BaSrAlTaO6 [P4/nmm], (100) surface by r2SCAN meta-GGA -> surface formation energy 1.39 J/m^2